Calculated properties

According to DFT (r2SCAN), a Ga atom (bonded to 5 O and 1 H; to 5 O without the defect; 1.73 Å from the defect) at interstitial H (charge -1; as H on metal; nearest metals Zn at 1.7 Å, Ga at 1.7 Å, Zn at 2.8 Å, Ga at 3.1 Å and Ga at 3.1 Å) in amorphous Ga-Zn oxide (Ga:Zn = 5:1) (remark: such values missed their lab check; a learned potential made the glass; usually not the lowest form at this charge) has a ⁷¹Ga quadrupolar coupling constant C_Q of -5.7 MHz and a quadrupole asymmetry parameter η of 0.56.